Q: What does LAK on r2SCAN geometries give for a Zn atom (bonded to 5 O; 2.85 Å from the defect) at interstitial H (charge +1; as a hydroxyl; nearest metals Ga at 2.2 Å, Zn at 2.3 Å, Zn at 2.3 Å, Zn at 2.7 Å and Zn at 2.8 Å) in amorphous phase of In-Ga-Zn-O with 1:3:6 cation stoichiometry (remark: such values missed their lab check; a learned potential made the glass; includes a lasting rearrangement of the glass)?
A: The ⁶⁷Zn NQCC (C_Q) is 20.7 MHz.

Task: estimate the PBE0-D3(BJ)//ωB97X-D3(BJ) result for the gas-phase conversion of TaCl3I2 to TaCl2I3 via protonolysis by HI with release of HCl (remark: the same calculation in ωB97M-V missed its lab check on transition metals' reaction enthalpies).
Answer: Δ_rH(298 K) 8.8 kJ mol⁻¹

Q: What does DFT-r2SCAN give for a Zn atom (bonded to 4 O at 1.93 to 2.04 Å) (the lower in coupling of 2 such) in amorphous Ga-Zn oxide (Ga:Zn = 1:2) (defect-free, quenched sample 4) (remark: such values missed their lab check; a learned potential made the glass)?
A: The ⁶⁷Zn NQCC (C_Q) is -14.4 MHz and the asymmetry parameter η of the electric field gradient tensor is 0.24.

Q: What does r2SCAN+rVV10 give for the band of the rock of CH3 bonded to C (mixed with the twist of CH2 bonded to C and Zn; the 3rd highest in wavenumber of 4 such; 3 modes per cell) at the reacting site after the step ZnEt2 → ZnEt* + Et* on Ru(0001), with a quarter layer of O in hcp hollows (2×2) (1.0 nm² cell) (remark: the product may have lower forms)?
A: The band composition (share of the assigned motion) is 57 %.

Task: estimate the rev-vdW-DF2 result for the surface step PtF* + H* → Pt* + HF* on a Pt(111) surface (remark: this method puts whole depositions too far uphill).
Answer: ΔE of reaction with adsorbates at infinite separation 0.43 eV

Task: estimate the r2SCAN ΔSCF result for an In atom (with a share of the trapped electrons; neighbours O at 2.13, 2.16, 2.16, 2.22 and 2.25 Å; nearest metal Zn at 2.88 Å; 2.53 Å from the defect) at interstitial H (charge -1; as a hydroxyl; nearest metals Zn at 2.4 Å, In at 2.5 Å, Zn at 2.6 Å, In at 2.7 Å and Zn at 2.7 Å) in In-Zn-O in the amorphous phase (In:Zn at. ratio 1:2) (remark: not checked against measurements; a learned potential made the glass; it may ionize in a larger cell; metals trap two of the electrons, and in HSE06 such forms are almost never as stable as charge +1; without the cell's charged background, about 0.2 eV higher per unit of positive charge).
Answer: In 3d core-level binding energy shift relative to the In average in the defect-free film -0.19 eV

Q: What does DFT-HSE06 give for a lithium–calcium defect pair (Li(i)–Ca(Hf)) in baddeleyite-type hafnium dioxide (0 charge state, S = 1/2, symmetry close to C1) (remark: this charge is never the stable one)?
A: The N↑ − N↓ summed over all Ca atoms is 0.01 electrons, the N↑ − N↓ summed over all Hf atoms is -0.03 electrons, the N↑ − N↓ summed over all Li atoms is 0.00 electrons and the N↑ − N↓ summed over all O atoms is 1.03 electrons.

Task: estimate the DFT-r2SCAN result for Au atom migration along the coincidence-matched Cu(111)/TiN(111) heterointerface with Ti-terminated TiN (4:3 surface unit cells, twist angle 30°, in-plane strain in TiN of -2.4% and -2.4%) (remark: this method missed its lab check; an idealized interface).
Answer: substitutional Au energy relative to the most stable Au site there 0.00 eV, energy of the Au_Cu–v_Cu pair above the most favourable Au configuration there 0.70 eV and relative energy of the Au interstitial or interstitialcy, referenced to the most stable Au state there 1.03 eV